{"compound": "monoclinic ordered HfS1.25Te0.75", "space_group": "Pm", "system": "selenium at the tellurium position (Se(Te)) (site 3 of 3), substituted fraction x = 1/6", "method": "rVV10", "lattice constant a [Å]": 6.522, "lattice constant b [Å]": 3.778, "lattice constant c [Å]": 12.70, "mean distance from the doped site to its 3 nearest neighbours [Å]": 2.727, "change in volume per atom [%]": -1.177}